At the r2SCAN level, Sc5Hf3As8 (scandium hafnium arsenide) (R-3m) shows a C11 of 196 GPa, a C12 of 52.7 GPa, a C13 of 70.3 GPa, a C33 of 178 GPa, a C44 of 88.0 GPa and a C14 of -24.4 GPa.

According to r2SCAN, intermetallic Cu3Au3Al2 (Pmmm) has a mean Bader charge on copper atoms of 0.03 e, a mean Bader charge on gold atoms of -1.21 e and a mean Bader charge on aluminum atoms of 1.76 e.

According to r2SCAN, Cs2SrMgF6 (cesium strontium magnesium fluoride) (P4/mmm) has a mean Bader atomic volume of cesium of 32.4 Å³, a mean Bader atomic volume of strontium of 15.8 Å³, a mean Bader atomic volume of magnesium of 5.3 Å³ and a mean Bader atomic volume of fluorine of 16.2 Å³.

According to r2SCAN, intermetallic GdAuZn2 (Cmcm) has an average volume per atom of 19.1 Å3/atom.